{"compound": "diamond-cubic Ge", "space_group": "Fd-3m", "system": "substitutional Ta atom, at the measured lattice, charge -1, spin 1, about Td symmetry, nucleus: Ge with 4 Ge at 2.44 to 2.45 Å, 6.19 Å from the atom with the most spin, mean of 12 alike", "method": "PBEsol on HSE06 geometries", "remark": "the isotropic part lacks core polarization", "isotropic ⁷³Ge hyperfine coupling a [MHz]": -0.61, "axial ⁷³Ge hyperfine coupling b (A∥ = a + 2b) [MHz]": -0.10}
{"compound": "rutile GeO₂", "system": "Y-for-Ge substitution, charge +1, spin 1, about C2v symmetry, nucleus: Ge with 6 O at 1.88 to 1.92 Å, 4.3 Å from the atom with the most spin, mean of 4 alike", "method": "DD-PBE0 on HSE06 geometries", "remark": "the isotropic part lacks core polarization", "isotropic ⁷³Ge hyperfine coupling a [MHz]": 0.60, "axial ⁷³Ge hyperfine coupling b (A∥ = a + 2b) [MHz]": -0.06}